Formula; Case; Theory; Isotropic ¹⁷O hyperfine coupling a [MHz]; Axial ¹⁷O hyperfine coupling b (A∥ = a + 2b) [MHz]; Quadrupole coupling eQVzz/h of ¹⁷O [MHz]; Net spin on the atom (in its Voronoi cell) [electrons]
tetragonal GeO2; vanadium-for-Ge substitution, charge 0, spin 1/2, about D2h symmetry, nucleus: O with 3 Ge at 1.87 to 1.92 Å, 3.45 Å from the atom with the most spin, mean of 4 alike; PBEsol on HSE06 geometries; -3.89; -0.65; 7.78; 0.003